HSE gives the scandium copper silver oxide Sc4CuAg3O8 (No. 166) an energy of mixing from ScCuO2 and ScAgO2 in the R-3m structure of 11.21 meV/atom.